First-principles data

Crystal, System, Theory, Remark, C_Q(⁶⁷Zn) [MHz]
melt-quenched amorphous InGaZnO₄ (quench rate 3 K/ps), "Zn atom (bonded to 5 O at 1.95 to 2.28 Å), quenched sample no. 8, free of defects", r²SCAN with semicore states, "such values missed their lab check; a learned potential made the glass; the sign means little, as η is near 1", -14.3